Calculated properties

Crystal & Space group & System & Method & Theoretical electronic band gap [eV] \\
\hline
PtNiMnSc & F-43m, No. 216 & at the lattice parameters of ScMnRhPt & HSE & 0.0 \\